First-principles data

Within DFT-HSE06, Cs substituting for Rb (10-fold site) in tetragonal CoRb₅TeO₂ (space group P4/mmm) (1/20 substitution) is found to have a substitution energy of 0.02 eV.
Within DFT-r2SCAN, a nanosheet of NiSe₂ is found to have an electron affinity of 4.94 eV.
Within DFT (LDA), a hexagonal Sn₂Sc₆Si(101̄0) slab (space group P6̄2m) (slab thickness = 6.6 Å) is found to have a calculated band gap of 0.00 eV.
Within rev-vdW-DF2, S substituting for Se in InGa3Te3Se (space group P3m1) (1 in 4) (remark: doubtful: the reference from which the result counts may be unsound) is found to have a substitution energy of -0.19 eV.
a tetragonal ZrHfCN(100) slab (space group I4̄m2) (slab thickness = 4.6 Å) was studied in DFT (LDA) (remark: doubtful), where its density of states within about 0.2 eV of the Fermi level equals 0.319 states/eV per atom.
an orthorhombic Pt₃Mo(110) slab (space group Pmmm) (slab thickness = 6.8 Å) was studied in DFT-HSE06, where its density of states within about 0.2 eV of the Fermi level equals 0.592 states/eV per atom.
monoclinic AlNiAg₂Te₄ (space group C2) was studied in DFT-PBEsol, where its density of states within about 0.4 eV of the Fermi level equals 0.635 states/eV per atom.
rhombohedral Mo₄W₂TaTi (space group R3̄m) was studied in r2SCAN+rVV10, where its density of states within about 0.4 eV of the Fermi level equals 0.618 states/eV per atom.
Sn substituting for Ta (site 3 of 4) in rhombohedral VNb₂Ta₄C₇ (space group R3m) (doped with 25% tin) was studied in MS0, where its density of states within about 0.4 eV of the Fermi level equals 0.290 states/eV per atom.
Co2PtNi3 (space group Amm2) was studied in DFT-PBEsol, where its magnetic moment equals 0.98 μB per atom.
Te substituting for Cl (site 2 of 3) in monoclinic HfHg₃S₂Cl₆ (space group P2₁/c) (1/24 substitution) was studied in DFT-r2SCAN, where its net spin moment of the cell equals 1.005 μB and its largest spin moment on one atom equals 0.407 μB.
A neutral Si antisite on the Rh site in rhombohedral Rh₃Zr₂Si (space group R3̄m) (vs. pure elements, 24 atoms/cell) was studied in DFT-r2SCAN, where its formation energy equals 0.55 eV.
Within r2SCAN+D3(BJ), a neutral Cu interstitial in Ag2AuGaF6 (space group C2/m) (30-atom cell) is found to have a net spin moment of the cell of 1 μB and a largest spin moment on one atom of 0.437 μB.
Within HSE06+D3(BJ), a neutral native S interstitial in trigonal TiHf₃S₄Se₄ (space group P3̄m1) (36-atom supercell) is found to have a calculated widest gap near the Fermi level of 0.555 eV and a calculated gap between filled and empty levels of 0.555 eV.
a trigonal CuNiCo₂(112̄0) slab (space group P3m1) (slab thickness = 7.4 Å) was studied in vdW-DF-C09, where its magnetic moment equals 0.97 μB per atom.
Re substituting for Ge in A15 V₃Ge (space group Pm3̄n) (1/8 substitution) was studied in MACE-MPA-0 (machine-learned potential), where its substitution energy equals 0.49 eV.
A neutral Nb vacancy in tetragonal NbTiZrN₃ (space group I4mm) (30-atom supercell) was studied in DFT-PBEsol, where its density of states within about 0.4 eV of the Fermi level equals 0.325 states/eV per atom.
A neutral I vacancy (5-fold site) in tetragonal PdRb₂I₆ (space group I4/m) (36-atom supercell) was studied in optB86b-vdW, where its net spin moment of the cell equals 0.938 μB and its largest spin moment on one atom equals 0.284 μB.
Within RS-DDH, Nb substituting for Hf in orthorhombic HfAg₂Rb₂S₄ (space group C222) (1/4 substitution) is found to have a calculated widest gap near the Fermi level of 1.754 eV, a calculated gap between filled and empty levels of 1.648 eV, a net spin moment of the cell of 1 μB and a largest spin moment on one atom of 0.610 μB.
Within v2-sregTM, Re substituting for Cr in Cr (space group Im-3m) (1 in 32) is found to have a density of states within about 0.4 eV of the Fermi level of 0.925 states/eV per atom, a net spin moment of the cell of 0.030 μB and a largest spin moment on one atom of 0.024 μB.
Within DFT (LDA), a hexagonal CaBaS₂(112̄0) slab (space group P6₃/mmc) (slab thickness = 4.2 Å) is found to have an ionization energy of 3.94 eV.
Within r2SCAN+SOC, Cd substituting for Pt in Cr3Si-type PtV₃ (1/8 substitution) is found to have a density of states within about 0.4 eV of the Fermi level of 1.124 states/eV per atom.
a tetragonal Li₂CN₂(100) slab (space group I4/mmm) (slab thickness = 3.7 Å) was studied in DFT-PBEsol, where its electron affinity equals 1.36 eV.
Within DFT-r2SCAN, a tetragonal Cu₂AuRh(110) slab (space group P4/mmm) (slab thickness = 3.9 Å) is found to have a mean distance to the nearest neighbour of 2.521 Å, a distance between the film's outermost nuclei of 2.519 Å and a shortest distance between two atoms of 2.494 Å.